[HSE] monoclinic HfO2 (P21/c), Sc on Hf's site next to Sn on Hf's site, charge 0, spin 1/2, about C1 symmetry, nucleus: O with 2 Hf at 2.14 to 2.23 Å and 1 Sc at 2.19 Å, with the most spin: p-orbital spin population in the atom's PAW sphere = 0.658 electrons
[r²SCAN] intermetallic Pd₂Al₃ (No. 164), cleavage on the (11-20) plane, D5₁₃, cleaved between planes 2.11 Å apart, Pd and Al outermost on both faces (remark: not checked against measurements): ideal work of separation to form two surfaces relaxed with (1×1) periodicity = 3.02 J m-2, rigid decohesion energy (sum over both surfaces, no relaxation) = 3.11 J m-2, peak tensile stress in unrelaxed cleavage = 20.6 GPa, displacement jump at peak traction = 0.6 Å, unrelaxed cleavage energy per broken bond = 0.46 eV
[r²SCAN] ZnO (zinc oxide), substitutional arsenic on the zinc site, overall spin moment 0 μB when the defect charge is +3, 1 μB when it is +2 (remark: one charge is never the lowest (negative U); this method missed its lab check): (3+/2+) CTL above the VBM = 1.04 eV, (3+/2+) CTL below the CBM = 0.22 eV
[RPBE ΔSCF on r²SCAN+rVV10 geometries] bare TiN(100), S atom (in SH; bonded to H, and to 2 Ti of the surface) of the adsorbed product of the step H2S → SH* + H* (H2S dissociates at a bond to H), coverage 0.86 per nm² (remark: its lab check passed, but had no case like this; the product may have lower forms): S 2p3/2 core-level binding energy relative to EF (calibrated against one experimental peak) = 161.81 eV
[RPBE ΔSCF on r²SCAN+rVV10 geometries] uncovered (111) face of platinum, O atom (in C5MoO5; bonded to C; O-C 1.13 Å) of reacted Mo(CO)6 (split into C5MoO5 (on Pt) and CO (on Pt)), adsorption density 0.94 nm⁻² (remark: not checked against measurements; other products may be lower; a charge-transfer final state, so the main line may lie higher): core-level shift (CLS) of O 1s, after addition of the surface's pre-adsorption work function, with respect to O bound to C in the free hexacarbonylmolybdenum(0) molecule = -1.48 eV
[GGA-PBEsol] polar Pca2₁ phase of Hf₀.₅Zr₀.₅O₂ with 6.25 cat.% Al and H on 3.12% of anion sites, stress-free boundary conditions, one quasirandom Hf₁₅Zr₁₅Al₂O₆₂H₂ simulation cell, whole-cell polarization switching that swaps polar and spacer layers (remark: not checked against measurements): energy difference between the reversed and initial states at fixed dopant positions = 30.8 meV per formula unit, Psp (half the switching charge along c) = 46.3 μC/cm2
[PBEsol on HSE06 geometries] 4H-silicon carbide (No. 186), substitutional vanadium on the silicon site neighboring a vacant carbon site, 4H polytype, charge -2, spin 1/2, on the hexagonal site of C and the quasi-cubic site of Si, about Cs symmetry, nucleus: Si with 3 C at 1.91 to 1.92 Å and 1 V at 2.49 Å, 2.49 Å from the atom with the most spin: spin-up minus spin-down electron count in the atom's Voronoi cell = -0.012 electrons
[r²SCAN+rVV10 on r²SCAN geometries] extra Fe atom in FSG dielectric (SiOF) (7% F), charge +3, Fermi level at the gap centre, ⟨lowest-energy site⟩ averaged over the simulation cells (remark: not checked against measurements; the glass is a bond-switching model): incorporation energy with respect to bulk Fe = 8.18 eV, E_sol vs. isolated Fe atom = 3.30 eV
[rev-vdW-DF2//r²SCAN+rVV10] N-adsorbed Ru(101̄0) (θ = 8.7 N/nm², initially adsorbate-free surface), reaction NH3(g) → N(surface) + 3/2 H2(g), 0.92 nm² slab cell (remark: r2SCAN+rVV10 missed its lab check; r2SCAN+rVV10's magnetism here may be an artefact): mean energy of reaction for building up this coverage from zero = 0.22 eV
[LAK on r²SCAN geometries] amorphous Ga-Zn oxide (Ga:Zn = 1:1), O atom (bonded to 2 Ga and 1 Zn; 2.72 Å from the defect) at an O vacancy holding two H (charge 0; as two H on metals; the missing O was bonded to 2 Ga and 1 Zn; nearest metals Ga at 1.7 Å, Ga at 2.0 Å, Zn at 2.4 Å, Zn at 3.0 Å and Zn at 3.3 Å) (remark: such values missed their lab check; a learned potential made the glass): ¹⁷O C_Q = 4.12 MHz
[r²SCAN] amorphous InGaZnO₄ generated with a cooling rate of 3 K/ps, Ga atom (bonded to 4 O; 2.26 Å from the defect) at an O vacancy holding two H (charge +2; as one H on metal and a hydroxyl; the missing O was bonded to 2 In and 2 Zn; nearest metals In at 2.1 Å, In at 2.1 Å, Zn at 2.2 Å, Zn at 2.5 Å and Ga at 3.4 Å) (remark: not checked against measurements; a learned potential made the glass; without the cell's charged background, about 0.2 eV higher per unit of positive charge; with the core hole its sign may differ): Ga 1s binding energy shift in the initial-state approximation, relative to the Ga mean in the pristine film = 0.28 eV, initial-state contribution to the Ga 1s binding energy shift, referenced to the same atom with no defect present = 0.50 eV
[r²SCAN on HSE06 geometries] hexagonal lanthana (No. 164), native oxygen interstitial neighboring a native oxygen interstitial, charge -1, spin 1/2, about C1 symmetry, nucleus: La with 7 O at 2.34 to 2.75 Å, 4.83 Å from the atom with the most spin (remark: this charge is never the stable one; the isotropic part lacks core polarization): isotropic hyperfine constant a_iso of ¹³⁹La = 41.7 MHz, ¹³⁹La dipolar hyperfine term A_dip (A∥ = A_iso + 2A_dip) = 7.85 MHz
[r²SCAN] Ti3SiC2 (P63/mmc), Ga migration by the interstitial mechanism: net Bader charge of the Ga atom in the transition state = -0.69 e, m_Ga at the TS = 0 μ_B, V_rel (saddle point) = 12.1 Å³, minimum Ga-Si distance at the transition state = 2.35 Å, minimum Ga-Ti distance at the transition state = 2.63 Å
[HSE06 on r²SCAN geometries] amorphous In-Ga-Zn-O (In:Ga:Zn = 2:3:1), In atom (neighbours O at 2.07, 2.12 and 2.16 Å; H at 1.97 Å; nearest metal Ga at 2.99 Å; 1.79 Å from the defect) at an O vacancy with one H 2.3 Å away (charge 0; as H on metal; the missing O was bonded to 2 In and 1 Ga; the metals nearest to the vacant site are Ga at 1.7 Å, In at 1.8 Å, In at 2.5 Å, Ga at 2.9 Å and Zn at 3.1 Å) (remark: not checked against measurements; a learned potential made the glass; this method's Ga and In couplings were 30 to 70% too small in two measured radicals; the isotropic part lacks core polarization; this form is never the stable one in HSE06): isotropic hyperfine parameter a for In-115 = 1383 MHz, principal hyperfine parameter Aii of ¹¹⁵In (smallest in magnitude) = 1325 MHz, ¹¹⁵In hyperfine coupling tensor principal component (intermediate in magnitude) = 1337 MHz, principal value of A(¹¹⁵In) with the largest magnitude = 1486 MHz
[r²SCAN] In-Ga-O in the amorphous phase (In:Ga at. ratio 1:2), In atom (bonded to 5 O; to 6 O without the defect; 3.08 Å from the defect) at an O vacancy holding one H (charge +1; as H on metal; the missing O was bonded to 3 Ga; nearest metals Ga at 1.9 Å, Ga at 1.9 Å, Ga at 2.6 Å, In at 3.2 Å and Ga at 3.3 Å) (remark: not checked against measurements; a learned potential made the glass; without the cell's charged background, about 0.2 eV higher per unit of positive charge; with the core hole its sign may differ): In 1s binding energy shift in the initial-state approximation, relative to the In mean in the pristine film = 0.06 eV, initial-state contribution to the In 1s binding energy shift, referenced to the same atom with no defect present = 0.28 eV
[HSE] near-interface Ga_Al in an a-Al₂O₃/a-InGa₃Zn₂O₈ stack, distance to interface 1 = 5.1 Å, in a-Al₂O₃, O coordination number 6 (remark: one site in one model): total spin moment in charge state 0 = 0.00 μ_B, shortest bond length of the Ga atom, to O, charge state 0 = 1.840 Å, IAO charge on the gallium atom (q = 0) = 1.15 e
[r²SCAN] cubic yttria (No. 206), substitutional silicon on the yttrium site, 6-fold O-coordinated Y site, mean distance 2.28 Å, total magnetic moment 0 μB for q = -1 and 1 μB for q = -2, metastable configuration for q = -2 (remark: it has rearranged away from the named sites; one charge would lose its carrier to a band): mass-weighted atomic displacement between the relaxed -1 and -2 charge states = 2.78 amu^½ Å, maximum atomic displacement between charge states -1 and -2 = 0.14 Å
[rev-vdW-DF2] NH₂ on the methylcyclopentadienyl-modified Rh(211) slab (initial MeCp surface density 1.7 per nm²), slab cell with a surface area of 1.78 nm² (remark: this method missed its lab check on clean surfaces; the layer has a lower arrangement that the search missed): ΔEf [NH₃(g)/H₂(g) reference] = -0.92 eV
[LAK on r²SCAN geometries] In-Zn-O in the amorphous phase (In:Zn at. ratio 1:2), Zn atom (bonded to 5 O; 3.66 Å from the defect) at an O vacancy holding two H (charge 0; as two H on metals; the missing O was bonded to 2 In and 1 Zn; nearest metals Zn at 1.8 Å, In at 1.9 Å, In at 2.4 Å, In at 3.1 Å and Zn at 3.6 Å) (remark: such values missed their lab check; a learned potential made the glass): QCC C_Q for Zn-67 = -29.1 MHz
[RPBE//rev-vdW-DF2] reaction WCl5(g) + 5/2 chd(g) → W(s) + 5/2 C6H6(g) + 5 HCl(g), chd: 1,3-cyclohexadiene (remark: this method missed its lab check, putting depositions too far uphill): ZPE-uncorrected reaction energy (electronic energies only) = -0.12 eV, reaction free energy at 200 °C with each gas at 1 bar = -2.96 eV, reaction free energy at 300 °C with each gas at 1 bar = -3.45 eV, reaction free energy at 400 °C with each gas at 1 bar = -3.95 eV
[r²SCAN] TaSi₂ (tantalum disilicide) (No. 180), (0001) surface, C40-type, relaxed 1×1 slab of thickness 19.7 Å, cleaved between layers 2.19 Å apart, each face terminated by Ta and Si atoms: work function Φ = 4.22 eV [experimental value: TaSi2 (P6222): work function 4.71 eV (298 K)]
[HSE] HfSiO₄ (hafnium silicate) (No. 141), substitutional fluorine on the oxygen site neighboring substitutional lanthanum on the hafnium site, charge -1, spin 1/2, about Cs symmetry, nucleus: O with 1 Si at 1.65 Å and 2 Hf at 2.08 to 2.27 Å, 1.65 Å from the atom with the most spin, mean of 2 alike (remark: this charge is never the stable one): ¹⁷O hyperfine coupling (Axx + Ayy + Azz)/3 = -57.3 MHz, A_dip(¹⁷O) (A∥ = A_iso + 2A_dip) = -8.30 MHz, CQ(¹⁷O) = 3.14 MHz, asymmetry of the EFG tensor = 0.82, spin-up minus spin-down electron count in the atom's Voronoi cell = 0.060 electrons, s-projected spin magnetization within the atom's PAW sphere = 0.006 electrons
[TASK on r²SCAN geometries] La-substituted R3m InGaZnO₄ (In-site fraction 6.25%, dopant density 7.7×10²⁰ cm⁻³), crystal with separate Ga and Zn layers, neutral dopants in a periodic supercell, undoped r2SCAN lattice parameters, without SOC (remark: not checked against measurements): electron–dopant coupling strength (RMS matrix element × cell volume, Δk = 0.60 Å⁻¹, 1.09 eV from the CB edge) = 36 eV Å³
[transition-state theory with Eckart tunneling on r²SCAN-D4//ωB97X-D3(BJ)] the gas-phase abstraction Hf(CH3O)4 + NH2 → Hf(CH3O)3(HCHO) + NH3 (remark: not checked against measurements; overstated, as the saddle lies below the reactants): log₁₀ of the rate coefficient in cm³ molecule⁻¹ s⁻¹ at 100 °C in the high-pressure limit = -9.3, log₁₀ of the rate coefficient in cm³ molecule⁻¹ s⁻¹ at 200 °C in the high-pressure limit = -9.7, log₁₀ of the rate coefficient in cm³ molecule⁻¹ s⁻¹ at 300 °C in the high-pressure limit = -10.2, log₁₀ of the rate coefficient in cm³ molecule⁻¹ s⁻¹ at 400 °C in the high-pressure limit = -10.5